Computed values

With rev-vdW-DF2//r²SCAN+rVV10, we obtain for the reaction Ru(tmm)(CO)3 → Ru(tmm)(CO)2* + CO (Ru(tmm)(CO)3 = tricarbonyl(trimethylenemethane)ruthenium) at a full inhibitor layer of trimethoxy(phenyl)silane (bound by SiPh(OMe)3 + H* → SiC8H11O2* + CH4O; 2.1 per nm²), less one molecule per cell, on amorphous SiO2 with 4.1 OH per nm² (1.45 nm² cell) (remark: not checked against measurements; an unconfirmed saddle; one patch of a glass that a learned potential made; the reference layer relaxed to a lower form; the slab has a lower form) an ETS − E(separated reactants) of 1.10 eV, a surface reaction barrier starting from the adsorbed state of 1.79 eV and a transition-state energy difference between the inhibited and uninhibited surfaces (inhibited − uninhibited, each at its best site) of 0.02 eV.